Calculated properties

Formula; Space group; Functional; Remark; Result; expt.
ordered Al1.5Ga0.5O3; Pm, no. 6; DFT (PBEsol); -; "mean high-frequency relative permittivity 3.561; directionally averaged long-wavelength refractive index 1.887"; -
cubic perovskite SrTiO3; -; DFT (PBEsol); -; "mean high-frequency relative permittivity 6.360; directionally averaged long-wavelength refractive index 2.522; Δn (ne − no) 0.000"; "electronic permittivity = 5.2 (perovskite), refractive index = 2.41 (cubic, mean index); SrTiO3 (phase not stated): size of the birefringence = 0.0024 (single crystal, fully 18O-substituted, approximate low-temperature maximum, under 1.40 kV/cm along [110], rotating analyzer)"
Rb4ClF3; Pm-3m, no. 221; DFT (PBEsol); -; "mean high-frequency relative permittivity 2.179; directionally averaged long-wavelength refractive index 1.476; Δn (ne − no) 0.000"; -
ordered In1.5Ga0.5O3; R3, no. 146; DFT (PBE); doubtful; "mean high-frequency relative permittivity 5.148; directionally averaged long-wavelength refractive index 2.269"; -